| formula | system | method | remark | result |
|---|---|---|---|---|
| non-crystalline SiO2 with 4.1 surface OH groups per square nanometer | reaction OH* + OctSH → C8H17S* + H2O (OctSH = 1-octanethiol), in-plane cell area 2.90 nm², pressure of the gas 10 Pa | transition-state theory on optB88-vdW//r2SCAN+rVV10 | r2SCAN+rVV10 missed its lab check on sticking probabilities; one patch of a glass that a learned potential made; the slab has a lower form | log10(r_net / s⁻¹) per site at 150 °C, competing reactions neglected -8.7; log10(r_net / s⁻¹) per site at 250 °C, competing reactions neglected -7.3; log10(r_net / s⁻¹) per site at 350 °C, competing reactions neglected -6.6; log10(r_net / s⁻¹) per site at 450 °C, competing reactions neglected -6.1 |
| amorphous Si3N4 with 4.3 F and 4.3 NH per nm² | reaction F* + Hf(NMe2)4 → NMe2* + HfF(NMe2)3 (Hf(NMe2)4 = tetrakis(dimethylamido)hafnium), 1.16 nm² cell, gas at 10 Pa | transition-state theory on r2SCAN+rVV10 | this method missed its lab check on sticking probabilities; its edge-sharing tetrahedra may be unusually reactive; one patch of a glass that a learned potential made; the slab has a lower form; with estimated vibrations | log10(r_net / s⁻¹) per site at 150 °C, competing reactions neglected -2.6; log10(r_net / s⁻¹) per site at 250 °C, competing reactions neglected -3.1; log10(r_net / s⁻¹) per site at 350 °C, competing reactions neglected -3.5; log10(r_net / s⁻¹) per site at 450 °C, competing reactions neglected -3.7 |
| non-crystalline Al2O3 with 7.2 surface OH groups per square nanometer | reaction O-H* + MoF6 → O-MoF5* + HF at a full inhibitor layer of butylphosphonic acid (bound by BuPO3H2 + OH* → PC4H10O3* + H2O; 5.4 per nm²), in-plane cell area 1.11 nm², pressure of the gas 10 Pa | transition-state theory on HSE06-D3(BJ)//r2SCAN+rVV10 | not checked against measurements; from a constrained structure, not a true saddle; one patch of a glass that a learned potential made; the final products' energy is unknown; the reference layer relaxed to a lower form; the slab has a lower form; with estimated vibrations | log10(r_net / s⁻¹) per site at 250 °C, competing reactions neglected -50.5; log10(r_net / s⁻¹) per site at 400 °C, competing reactions neglected -39.5; log10(r_net / s⁻¹) per site at 550 °C, competing reactions neglected -32.5 |
| amorphous HfO2 with 6.7 OH per nm² | reaction O-H* + Hf(MeCp)2Me2 → O-Hf(MeCp)Me2* + MeCpH (Hf(MeCp)2Me2 = dimethylbis(methylcyclopentadienyl)hafnium) at a full inhibitor layer of (dimethylamino)trimethylsilane (bound by SiMe3(NMe2) + H* → SiC3H9* + C2H7N; 2.5 per nm²), less one molecule per cell,, 1.19 nm² cell, gas at 10 Pa | transition-state theory on r2SCAN+rVV10 | not checked against measurements; one patch of a glass that a learned potential made; with estimated vibrations | log10(r_net / s⁻¹) per site at 150 °C, competing reactions neglected -21.8; log10(r_net / s⁻¹) per site at 250 °C, competing reactions neglected -18.1; log10(r_net / s⁻¹) per site at 350 °C, competing reactions neglected -15.6 |
| bare ruthenium(0001) | reaction Ru(chd)(CO)3 → C9H7O3Ru* + H* (by C-H scission; Ru(chd)(CO)3 = tricarbonyl(1,3-cyclohexadiene)ruthenium) at a full inhibitor layer of butanal (bound by butanal → C4H7O* + ½ H2; 3.8 per nm²), in-plane cell area 1.57 nm², pressure of the gas 10 Pa | transition-state theory on r2SCAN+rVV10 | not checked against measurements; a product has no bond to the surface, and might desorb; assumes that the H is carried off; the inhibitors move aside, over an unknown barrier; with estimated vibrations | log10(r_net / s⁻¹) per site at 150 °C, competing reactions neglected -9.6; log10(r_net / s⁻¹) per site at 250 °C, competing reactions neglected -8.6; log10(r_net / s⁻¹) per site at 350 °C, competing reactions neglected -7.8 |
| bare W(110) | reaction [C2H3O2]* + HfCpCl3 → Cl* + [C2H3O2]Hf(C5H5)Cl2* (HfCpCl3 = trichloro(cyclopentadienyl)hafnium) at a full inhibitor layer of acetic acid (bound by AcOH → C2H3O2* + ½ H2; 7.4 per nm²), less one molecule per cell,, 1.48 nm² cell, gas at 10 Pa | transition-state theory on rev-vdW-DF2//r2SCAN+rVV10 | not checked against measurements; a product has no bond to the surface, and might desorb; an unconfirmed saddle; the product can fall back, so it assumes a further step that takes 1 s; with estimated vibrations | log10(r_net / s⁻¹) per site at 150 °C, competing reactions neglected -27.8; log10(r_net / s⁻¹) per site at 250 °C, competing reactions neglected -22.9; log10(r_net / s⁻¹) per site at 350 °C, competing reactions neglected -19.4 |